DFT results

Compound; Space group; Case; Method; Calculated VBM–CBM gap [eV]
Al₅GaInP₇; #160; +2% biaxial (0001) strain at constant perpendicular cell length; PBEsol; 1.2
Co₄Fe₈Ge₃Sn; #215; -; HSE06; 0.0
SeTe₇Zn₈; #25; sheared by +3.6% between the [100] and [001] axes; HSE06; 1.9
CGeSi; #164; biaxially strained by -3.6% in the (0001) plane; LDA; 0.0